Computed values

BaMg4Ge2 (space group P42/mnm, no. 136); DFT-r2SCAN; E_form: -0.4 eV atom⁻¹